{"formula": "BiGa₂Al(BO₃)₄", "sg": "C2", "case": "calculated at 300 K", "xc": "r²SCAN", "frequency at which the normalised accumulated lattice thermal conductivity reaches 50% [cm⁻¹]": 75, "frequency at which the normalised accumulated lattice thermal conductivity reaches 90% [cm⁻¹]": 220}
{"formula": "yttrium(III) nitride", "sg": "P6₃/mmc", "case": "calculated at 600 K", "xc": "r²SCAN", "frequency at which the normalised accumulated lattice thermal conductivity reaches 50% [cm⁻¹]": 93, "frequency at which the normalised accumulated lattice thermal conductivity reaches 90% [cm⁻¹]": 194}
{"formula": "YAl₃N₄", "sg": "Cm", "case": "calculated at 600 K", "xc": "r²SCAN", "frequency at which the normalised accumulated lattice thermal conductivity reaches 50% [cm⁻¹]": 114, "frequency at which the normalised accumulated lattice thermal conductivity reaches 90% [cm⁻¹]": 345}
{"formula": "NiTeO4", "sg": "Imma", "case": "at 300 K", "xc": "r²SCAN+U", "frequency at which the normalised accumulated lattice thermal conductivity reaches 50% [cm⁻¹]": 66, "frequency at which the normalised accumulated lattice thermal conductivity reaches 90% [cm⁻¹]": 148}
{"formula": "Mg₃NiO₄", "sg": "Pm3̄m", "case": "calculated at 300 K", "xc": "r²SCAN+U", "frequency at which the normalised accumulated lattice thermal conductivity reaches 50% [cm⁻¹]": 88, "frequency at which the normalised accumulated lattice thermal conductivity reaches 90% [cm⁻¹]": 334}
{"formula": "lanthanum yttriate", "sg": "P2₁/m", "case": "calculated at 600 K", "xc": "r²SCAN", "frequency at which the normalised accumulated lattice thermal conductivity reaches 50% [cm⁻¹]": 47, "frequency at which the normalised accumulated lattice thermal conductivity reaches 90% [cm⁻¹]": 202}
{"formula": "AlVW2O8", "sg": "P2/c", "case": "at 300 K", "xc": "r²SCAN+U", "frequency at which the normalised accumulated lattice thermal conductivity reaches 50% [cm⁻¹]": 68, "frequency at which the normalised accumulated lattice thermal conductivity reaches 90% [cm⁻¹]": 184}
{"formula": "HfPN3", "sg": "C2/c", "case": "at 600 K", "xc": "r²SCAN", "frequency at which the normalised accumulated lattice thermal conductivity reaches 50% [cm⁻¹]": 72, "frequency at which the normalised accumulated lattice thermal conductivity reaches 90% [cm⁻¹]": 486}
{"formula": "CsYZnTe₃", "sg": "Cmcm", "case": "calculated at 300 K", "xc": "r²SCAN+rVV10", "frequency at which the normalised accumulated lattice thermal conductivity reaches 50% [cm⁻¹]": 36, "frequency at which the normalised accumulated lattice thermal conductivity reaches 90% [cm⁻¹]": 111}
{"formula": "alpha-BeCl2", "sg": "Ibam", "case": "at 600 K", "xc": "r²SCAN+rVV10", "frequency at which the normalised accumulated lattice thermal conductivity reaches 50% [cm⁻¹]": 107, "frequency at which the normalised accumulated lattice thermal conductivity reaches 90% [cm⁻¹]": 270}
{"formula": "Mn₃WO₆", "sg": "R3", "case": "calculated at 300 K", "xc": "r²SCAN+U", "frequency at which the normalised accumulated lattice thermal conductivity reaches 50% [cm⁻¹]": 51, "frequency at which the normalised accumulated lattice thermal conductivity reaches 90% [cm⁻¹]": 145}
{"formula": "Dy₃NiGaSe₇", "sg": "P6₃", "case": "calculated at 600 K", "xc": "r²SCAN", "frequency at which the normalised accumulated lattice thermal conductivity reaches 50% [cm⁻¹]": 28, "frequency at which the normalised accumulated lattice thermal conductivity reaches 90% [cm⁻¹]": 72}
{"formula": "D0a MoNi₃", "case": "calculated at 300 K", "xc": "r²SCAN", "frequency at which the normalised accumulated lattice thermal conductivity reaches 50% [cm⁻¹]": 138, "frequency at which the normalised accumulated lattice thermal conductivity reaches 90% [cm⁻¹]": 218}
{"formula": "ilmenite-type ZnMnO₃", "case": "calculated at 600 K", "xc": "r²SCAN+U", "frequency at which the normalised accumulated lattice thermal conductivity reaches 50% [cm⁻¹]": 75, "frequency at which the normalised accumulated lattice thermal conductivity reaches 90% [cm⁻¹]": 252}
{"formula": "SrMnGe", "sg": "P4/nmm", "case": "calculated at 600 K", "xc": "r²SCAN+rVV10", "frequency at which the normalised accumulated lattice thermal conductivity reaches 50% [cm⁻¹]": 71, "frequency at which the normalised accumulated lattice thermal conductivity reaches 90% [cm⁻¹]": 133}
{"formula": "Cu₆TaNbSe₈", "sg": "F4̄3m", "case": "calculated at 600 K", "xc": "r²SCAN", "frequency at which the normalised accumulated lattice thermal conductivity reaches 50% [cm⁻¹]": 26, "frequency at which the normalised accumulated lattice thermal conductivity reaches 90% [cm⁻¹]": 56}